First-principles data

BaPb2C2O6F2 (R-3m, rhombohedral); r²SCAN shifted to the HSE06 gap with spin–orbit coupling; long-wavelength index of refraction 1.93; ion-clamped dielectric constant 3.73; real refractive index (589 nm) 1.98; zero-frequency electronic birefringence Δn(0) 0.194; birefringence at a wavelength of 589 nm 0.218; Abbe value 28